crystal & symmetry & system & functional & result \\
\hline
(01-12)-oriented Zr3N2 surface & No. 167 & - & PBEsol & specific surface energy 2.12 J m-2 \\
(130)-oriented Nb3GeC surface & No. 63 & - & RPBE & adsorption energy of atomic nitrogen at the GGA-RPBE level -1.52 eV \\
(101)-oriented La3IrSn surface & No. 62 & - & r²SCAN & work function 2.47 eV \\
BaCa7Ge16O40 & No. 8 & - & r²SCANh & enthalpy of formation -2.27 eV/atom \\
Ni3RhSi4 & No. 6 & - & r²SCAN & modulus of elasticity in shear 85 GPa; E 221 GPa \\
Sr2MnSbO6 & No. 87 & - & r²SCAN+U & magnetic moment per atom 0.40 μB/atom \\
Li3FeAl2O6 & No. 12 & - & r²SCAN & volume per atom 8.4 Å³ per atom \\
AlGeTe & No. 166 & - & r²SCAN+rVV10 & enthalpy of formation -0.33 eV/atom \\
Sn8(SCN)7(SeCN)F8 & No. 8 & - & r²SCAN+rVV10 & bulk modulus B0 18 GPa \\
Zn7In16AlO32 & No. 215 & - & r²SCANh & ρ_calc 6.68 g/cm^3; E_hull (compound itself excluded from the hull) 57 meV/atom \\
spinel cadmium thioaluminate & - & neutral vacancy on the sulfur sublattice (VS), S-rich regime & r²SCAN+rVV10 & defect formation energy 3.29 eV \\
(130)-oriented ZnRuO4 surface & No. 65 & - & r²SCAN & specific surface energy 0.79 J m-2 \\